| Crystal | Symmetry | System | Method | Result |
|---|---|---|---|---|
| delafossite CuAlO2 | R-3m, no. 166 | substitutional Pd on the Cu site, 1 in 16 | HSE06 | calculated largest eigenvalue gap in the neighborhood of the Fermi level 1.635 eV; calculated HOMO-LUMO energy gap ΔEHL 1.301 eV; total spin magnetic moment of the cell 1 μB; maximum atom-resolved spin moment 0.421 μB |
| InGaAl3N5 | Cm, no. 8 | substitutional C on the N site (next to 2 Al, 1 Ga and 1 In), 1 in 15 | PBEsol | calculated largest eigenvalue gap in the neighborhood of the Fermi level 1.738 eV |
| C14 Be2W | P63/mmc, no. 194 | neutral W vacancy, 36-atom cell | HSE06 | density of electronic states g(E) within roughly 0.4 eV on either side of the Fermi level 0.183 states/eV per atom |
| LaCoZn | P-62m, no. 189 | (10-10) slab, 18.2 Å film | r2SCAN | γ_surf 1.1 J/m² |
| zinc blende BAs | - | (110) slab, 6.8 Å film | PET-OMAD-S (machine-learned potential) | γ_surf 1.6 J/m² |
| CsSnF2Br | Cm | neutral Li interstitial, 35-atom cell | AM05 | total spin magnetic moment of the cell 1 μB; maximum atom-resolved spin moment 0.636 μB |
| Ag5Pb2O6 | P-31m, no. 162 | substitutional Sb on the Pb site, 1 in 4 | r2SCAN | lattice parameter along the a axis 6.035 Å; c-axis lattice parameter 6.282 Å; ⟨d⟩ from the doped site to its 6 NNs 2.008 Å; atomic volume change ΔΩ/Ω0 -0.330 % |
| Au4Cu2Zn3 | C2/m, no. 12 | - | r2SCAN | average distance between Zn and its 12 nearest neighbours 2.770 Å |